Simulation summary

At the HSE06 hybrid DFT level, Mg on Al's site next to Mg on Al's site in theta-Al2O3 (space group C2/m) (in its lowest form at each charge) (remark: the supercell may bias an open shell's anisotropy; not checked against measurements) shows a lowest principal value of the elastic dipole (positive if it expands the crystal) (charge +1, Fermi level at the valence band top) of 7.8 eV, a middle principal value of the elastic dipole (positive if it expands the crystal) (charge +1, Fermi level at the valence band top) of 19.6 eV and a highest principal value of the elastic dipole (positive if it expands the crystal) (charge +1, Fermi level at the valence band top) of 22.0 eV.